{"compound": "amorphous InGaZnO4 (a-InGaZnO4)", "system": "O atom (bonded to 1 In and 2 Ga; 3.35 Å from the defect) at interstitial H (charge -1; as a hydroxyl; nearest metals Zn at 2.3 Å, Ga at 2.3 Å, Ga at 2.5 Å, Ga at 2.6 Å and Zn at 2.9 Å)", "method": "r2SCAN meta-GGA", "remark": "not checked against measurements; a learned potential made the glass; it may ionize in a larger cell; metals trap two of the electrons, and in HSE06 such forms are almost never as stable as charge +1; without the cell's charged background, about 0.2 eV higher per unit of positive charge; with the core hole its sign may differ", "initial-state O 1s binding energy relative to the average for oxygen in the defect-free film [eV]": 0.42, "O 1s binding energy shift without final-state effects, relative to the same atom in the absence of the defect [eV]": -0.07}